crystal  space group  system  functional  result
hafnia  -  PKA on the O sublattice, baddeleyite-type monoclinic phase with a < b < c and β = 99°, 192-atom cell, T = 0 K, primary knock-on atom bonded to 3 Hf, launched ~3° off [010] and 40° from head-on with a bonded neighbour, aimed to miss the O atom 2.5 Å ahead by 1.2 Å  r2SCAN molecular dynamics  maximum excursion d_max of the primary knock-on atom (PKA) following a recoil of 11.9 eV 2.13 Å; maximum excursion d_max of the primary knock-on atom (PKA) following a recoil of 14.3 eV 2.40 Å; maximum excursion d_max of the primary knock-on atom (PKA) following a recoil of 17.2 eV 2.69 Å; maximum excursion d_max of the primary knock-on atom (PKA) following a recoil of 20.6 eV 3.35 Å; maximum excursion d_max of the primary knock-on atom (PKA) following a recoil of 22.6 eV 4.26 Å; maximum excursion d_max of the primary knock-on atom (PKA) following a recoil of 24.8 eV 4.61 Å
boron nitride  F-43m  PKA on the B sublattice, primary knock-on atom with 4 bonds to N, initial velocity along [-1 1 0.2], 43° from head-on with a bonded neighbor, aimed 0.3 Å wide of the B atom 2.5 Å ahead, 184-atom system at 0 K  r2SCAN molecular dynamics  maximum excursion d_max of the primary knock-on atom (PKA) following a recoil of 11.9 eV 1.24 Å; maximum excursion d_max of the primary knock-on atom (PKA) following a recoil of 14.3 eV 1.43 Å; maximum excursion d_max of the primary knock-on atom (PKA) following a recoil of 17.2 eV 1.65 Å; maximum excursion d_max of the primary knock-on atom (PKA) following a recoil of 20.6 eV 1.98 Å; maximum excursion d_max of the primary knock-on atom (PKA) following a recoil of 24.8 eV 2.67 Å; maximum excursion d_max of the primary knock-on atom (PKA) following a recoil of 27.1 eV 3.15 Å
aluminum nitride  P6_3mc  PKA on the Al sublattice, WZ, PKA coordinated by 4 N, 192 atoms, 0 K, [-0.73 1 -0.27 -0.28] recoil, 43° to a PKA→bonded neighbor vector, impact parameter b = 1.0 Å for N 3.5 Å downrange  r2SCAN molecular dynamics  maximum excursion d_max of the primary knock-on atom (PKA) following a recoil of 88.7 eV 4.08 Å